Calculated properties

Within mBEEF, Zn2Ni4Sc3 (C2/m) is found to have an electronic density of states near the Fermi level (within about 0.2 eV) of 0.542 states/eV per atom.